First-principles data

FeF3(01-12) at its fivefold site, top Fe atom (originally bonded to 5 F), 1.33 nm² cell
functional: r2SCAN+rVV10
Fe Bader charge: 2.07 e
shortest Fe-surface bond distance, d_min: 1.85 Å

Al4Sb3As (space group P-43m), interstitial Fe, an ordered alloy
functional: r2SCAN+rVV10
Bader charge of the Fe atom in charge state +1: 0.32 e
Bader charge of the Fe atom in charge state 0: 0.02 e